Ba2Rh2Zn in R-3m, (0001) biaxial strain, ε = -1.6% by HSE → density of states within about 0.2 eV of the Fermi level 0.412 states/eV per atom, mean in-plane stress, positive in tension -2.298 GPa
Zr2VC2N in I4/mmm, at the lattice parameters of Zr2TaC2N by GGA-PBEsol → density of states within about 0.2 eV of the Fermi level 0.584 states/eV per atom, spin polarisation near the Fermi level 17.76 %, largest spin moment on one atom 0.202 μB, Drude plasma energy (mean over directions) 4.659 eV, Drude plasma energy (in the basal plane) 4.293 eV, Drude plasma energy (along c) 5.317 eV
Nb3Cu2 in I4/mmm, on the lattice of V3Cu2 by HSE → density of states within about 0.2 eV of the Fermi level 0.492 states/eV per atom
LaPdCu2 in R3m by HSE → density of states within about 0.2 eV of the Fermi level 0.379 states/eV per atom, mean Fermi velocity 5.762 10⁵ m/s